Simulation summary

* MgSbO2F in #11, -2% uniaxial strain parallel to [001]: rVV10 (remark: without LO-TO splitting) maximum zone-center phonon frequency (no LO-TO splitting) 644 cm-1